Calculated properties

| Compound | Space group | Case | Theory | Remark | Result |
|---|---|---|---|---|---|
| triclinic Ca₃Ag₄Al₇ | P1̄ | neutral aluminum monovacancy (10-fold site), 28 atoms per supercell, pure elements as reference | hybrid DFT (HSE06) | doubtful: it includes the strain energy of another functional's geometry | formation energy 1.32 eV |
| tetragonal LaRh₄Ge₂(1 0 0) slab | P4₂/mnm | t_film = 11.6 Å | DFT (r2SCAN) | - | mean distance to the nearest neighbour 2.515 Å; distance between the film's outermost nuclei 11.24 Å; shortest distance between two atoms 2.405 Å |
| InPbClI₂ | - | iodine-site tellurium in a sheet, Te doping level: 25% | DFT (PBEsol) | doubtful | calculated widest gap near the Fermi level 0.630 eV |
| orthorhombic Cs₂Mn₃Se₄ | Ibam | - | HISS | not the ground state | calculated widest gap near the Fermi level 2.893 eV; calculated gap between filled and empty levels 2.893 eV; largest spin moment on one atom 4.619 μB |
| Cs2Ge3Te5 | C2/m | Sr substituting for Cs, 1 in 6 | DFT (r2SCAN) | - | lattice constant a 16.93 Å; lattice constant b 4.535 Å; lattice constant c 11.24 Å; mean distance from the doped site to its 11 nearest neighbours 3.917 Å; change in volume per atom -2.914 % |
| Zr8N2O | C2/m | (010) surface, 3.8 Å film | HSE12s | - | density of states within about 0.2 eV of the Fermi level 0.694 states/eV per atom |
| ScZr₂N₃ | - | thin (101̄0)-oriented layer, roughly 11 Å in thickness, a {211} face of the cubic parent, outermost nitrogen substituted with carbon | BEEF-vdW | - | density of states within about 0.2 eV of the Fermi level 0.500 states/eV per atom |
| matlockite-type BaFI | P4/nmm | neutral I vacancy, 24-atom cell | HSE06@PBE | doubtful | net spin moment of the cell 1 μB |
| rhombohedral La₂SbSe | R3̄m | - | hybrid DFT (HSE06) | doubtful: it includes the strain energy of another functional's geometry | formation energy -1.87 eV/atom |
| monoclinic La₃Au₂Si₄(0 1 0) slab | C2/m | t_film = 8.5 Å | PET-MAD-S 1.6 (machine-learned potential) | - | surface energy 1.15 J/m2 |
| SnGe5Te6 | Pm | neutral Ge vacancy (site 1 of 3), 24-atom cell, from the pure elements | DFT-LDA | doubtful | formation energy 0.61 eV |
| PtNiZn3 | C2/c | (001) surface, 6.4 Å film | HSE12s+SOC | doubtful: it includes the strain energy of another functional's geometry | surface energy 1.28 J/m2 |
| orthorhombic La₂Pd₄GeAs₃ | C222 | arsenic-site silicon (5-fold site), 1-in-9 replacement | rev-vdW-DF2 | - | density of states within about 0.4 eV of the Fermi level 0.429 states/eV per atom |
| monoclinic CoTaNbSe₆ | Cm | - | DFT-LDA | - | density of states within about 0.4 eV of the Fermi level 0.719 states/eV per atom |
| Pt2Ni2Cu2Al9 | P3m1 | - | DFT (r2SCAN) | - | density of states within about 0.4 eV of the Fermi level 0.203 states/eV per atom |
| Ti6Nb3Fe2Co | Cmmm | - | AM05 | doubtful: it includes the strain energy of another functional's geometry | formation energy -0.18 eV/atom |
| Co2Ni2Cu3 | Cm | - | DFT (r2SCAN) | - | volume 11.0 Å³/atom |
| Zn2SeTe | Pmm2 | Sb substituting for Se (site 2 of 2), 1 in 6 | hybrid DFT (HSE06) | doubtful: it includes the strain energy of another functional's geometry | substitution energy 2.51 eV |
| Mg5Zn7Ge6O24 | P1 | - | DFT (PBEsol) | - | electron effective mass 0.33 m_e |
| hexagonal Hf₂N₂Se(112̄0) slab | P6₃/mmc | t_film = 5.4 Å | MS-PBEl | - | electron affinity 4.69 eV |
| tetragonal CaRhGeSi₂(1 0 0) slab | I4mm | t_film = 4.2 Å | WC | doubtful | density of states within about 0.2 eV of the Fermi level 0.548 states/eV per atom |
| TaRh | P2/m | - | DFT (r2SCAN) | - | density of states within about 0.2 eV of the Fermi level 0.894 states/eV per atom |
| tetragonal YFe₂Ga₂C | P4/mmm | neutral carbon on the gallium site, cell size N_atoms = 24 | DFT (r2SCAN) | - | mean outward shift of the defect site's first shell of neighbours -0.111 Å; largest shift of a host atom 0.132 Å |
| Sr3In2P4 | Pnnm | (001) surface, 8.6 Å film | hybrid DFT (HSE06) | - | calculated band gap 1.40 eV |
| cubic LaScGa₂(1 1 0) slab | Fm3̄m | t_film = 10.0 Å | DFT (r2SCAN) | - | density of states within about 0.2 eV of the Fermi level 0.776 states/eV per atom |
| Li₂O | - | thin (311)-oriented layer, ~14 Å thick, outermost Li replaced by Na | hybrid DFT (HSE06) | - | calculated smallest direct gap 2.517 eV |
| orthorhombic CuAu₅Ag₂In₆Sn₂ | Fmm2 | - | DFT (PBEsol) | - | calculated band gap 0.00 eV |
| In4P2AsSb | P-4m2 | neutral P-on-Sb antisite, 32-atom cell | HISS | - | calculated widest gap near the Fermi level 0.760 eV; calculated gap between filled and empty levels 0.760 eV |
| monoclinic GaAl₃As₄ | Cm | neutral arsenic self-interstitial, cell size N_atoms = 32 | DFT (PBEsol) | doubtful | net spin moment of the cell 0.095 μB; largest spin moment on one atom 0.027 μB |
| Mn2Pt6Ni | Fmmm | - | DFT (r2SCAN) | not the ground state | magnetic moment 1.11 μB/atom |
| tetragonal Ir₄CuAl₅(1 1 0) slab | P4/mmm | t_film = 8.4 Å | vdW-DF-C09 | doubtful: it includes the strain energy of another functional's geometry | surface energy 2.31 J/m2 |
| triclinic Ga₈Te₃S₅ | P1 | sulfur-site phosphorus (site 4 of 5), 1-in-10 replacement | rVV10 | doubtful | net spin moment of the cell 0.324 μB; largest spin moment on one atom 0.047 μB |